TASK run on triclinic C18H4I4N4S4 in No. 2, at a pressure of 2 GPa finished: directionally averaged hole effective mass (harmonic mean) = 2.889 mₑ
MS2 run on CdPb3SSe3 in Immm, Imm2 order with 42% unlike pairs (remark: doubtful: the gap is so narrow that the bands may be inverted) finished: directionally averaged hole effective mass (harmonic mean) = 0.103 mₑ
GFN1-xTB (tight binding) run on 6H-carborundum (remark: doubtful: the result may have an error that comes from the set-up or the analysis) finished: directionally averaged hole effective mass (harmonic mean) = 0.887 mₑ; vs expt.: hole mass = 1 m_e (6H, single overall value)
r2SCAN meta-GGA run on orthorhombic aluminium(II) oxide in No. 44, under biaxial strain of -2% in the (010) plane finished: directionally averaged hole effective mass (harmonic mean) = 1.270 mₑ, strain energy Es = 9.936 meV per atom, mean in-plane stress (negative in compression) = -5.448 GPa